Computed values

substitutional Pt on the Mo site in amorphous MoN, mean over sites by PBEsol on r2SCAN geometries (remark: not checked against measurements; a learned potential made the glass; sites were chosen for an easy hop of the host's atom) => barrier to hop into a neighbouring Mo vacancy 0.67 eV
substitutional Mg on the Mo site in amorphous MoN, mean over sites by PBEsol on r2SCAN geometries (remark: not checked against measurements; a learned potential made the glass; other atoms move most in some hops; sites were chosen for an easy hop of the host's atom) => barrier to hop into a neighbouring Mo vacancy 0.43 eV